Calculated properties

Task: estimate the r2SCAN meta-GGA result for a neutral bromine antisite on the lithium site in PdLi2Br6 (#162) (27 atoms per supercell, pure elements as reference) (remark: doubtful: it includes the strain energy of another functional's geometry).
Answer: formation energy 5.81 eV

Q: What does DFT-LDA give for a neutral Cr vacancy (site 1 of 3) in TlCr5S8 (C2/m) (28-atom cell, from the pure elements) (remark: not the ground state; doubtful: it includes the strain energy of another functional's geometry)?
A: The formation energy is 2.84 eV.